Cu$_2$CdSnS$_2$Te$_2$ in Fmm2, No. 42, under 1 GPa pressure
functional: HSE12s
computed E$_g$ (direct): 0.658 eV

KLaO$_2$ in R3m, No. 160
functional: DFT-PBEsol
computed E$_g$ (direct): 4.039 eV

rutile SnO2 in P42/mnm, -0.75% biaxial strain in the (100) plane
functional: WC
computed E$_g$ (direct): 1.161 eV
observed: SnO2 (P42/mnm): band gap = 3.5 eV (n-type electrode)

RbTlPdF$_3$Br in Pm, No. 6, biaxially strained by +1% in the (001) plane
functional: DFT-HSE06
computed E$_g$ (direct): 2.985 eV